Formula  Functional  Remark  0 K thermochemical limit for the reaction [eV]
e + GeH2(OH)2 → H + GeH(OH)2+ + 2e (dissociative ionization, gas phase)  ωB97M-V//ωB97X-D3(BJ)  not checked against measurements  10.91
the gas-phase dissociative electron attachment e⁻ + SiOF(OH) → SiO(OH)⁻ + F  B2GP-PLYP-D3(BJ)//ωB97X-D3(BJ)  not checked against measurements  3.77